Simulation summary

Formula & Space group & Theory & CIE 1976 lightness & CIE 1976 a* coordinate & CIELAB b* (+ yellow, − blue) & C* \\
\hline
CuAu3 & I4/mmm & r2SCAN meta-GGA & 82 & 4 & 13 & 13 \\
Co2TiSn & P63/mmc & r2SCAN meta-GGA & 77 & 5 & -4 & 6 \\
SrLa$_2$ & P$\bar{3}$m1 & r2SCAN meta-GGA & 83 & 1 & 2 & 2 \\
Zr$_4$GaAl & P4/mcc & r2SCAN meta-GGA & 76 & -2 & 0.00 & 2 \\
BaMg$_2$Pt$_3$ & P6/mmm & r2SCAN meta-GGA & 78 & 7 & 8 & 11 \\
Ba$_2$Au$_2$In$_3$ & C2/m & r2SCAN meta-GGA & 82 & 1 & 8 & 8 \\
LaTcSi & P4/nmm & r2SCAN meta-GGA & 72 & -2 & 5 & 5 \\
Nb3Al2C & P4132 & r2SCAN meta-GGA & 78 & 2 & 4 & 5 \\
Ba$_2$Au$_7$Ga$_2$ & C2/m & r2SCAN meta-GGA & 77 & 2 & 3 & 4 \\
EuYb$_2$SbBr$_3$ & P4/mmm & r2SCAN+rVV10 & 52 & -2 & 1 & 2 \\
Hf$_2$NiPt$_5$ & Pbam & r2SCAN meta-GGA & 80 & 3 & -2 & 3 \\
MgV$_4$AlC$_2$ & P$\bar{6}$m2 & r2SCAN meta-GGA & 76 & -1 & 3 & 3 \\
Hf$_3$Pt$_3$Zn$_2$ & P6$_3$/mcm & r2SCAN meta-GGA & 79 & 0.00 & 4 & 4 \\
HfTi$_2$Mo & P4/mmm & r2SCAN meta-GGA & 79 & 1 & 2 & 2 \\
Mg$_5$In$_2$ & Ibam & r2SCAN meta-GGA & 91 & 0.00 & -2 & 2 \\
MgIn$_2$As$_2$ & P6$_3$/mmc & r2SCAN meta-GGA & 73 & 0.00 & -5 & 5 \\